{"compound": "shorted metal-ferroelectric-metal structure of Pca2_1 Hf0.5Zr0.5O2(001) with W(110) as top and bottom electrodes", "system": "8 cation planes thick, ordered alloy, bcc W strained to fit the film, abrupt single-domain model, polarization counted from cubic fluorite, with 1/2 N added for each outermost cation at its top interface, polarized toward the top interface, at the interface that the polarization points away from", "method": "r²SCAN+rVV10", "remark": "not checked against measurements", "number of contacts per unit area between film Hf and electrode W atoms [per nm²]": 15.1, "minimum d(Hf–W) across the interface (film Hf, electrode W) [Å]": 2.95, "interatomic distance averaged over Hf(film)···W(electrode) contacts [Å]": 3.52}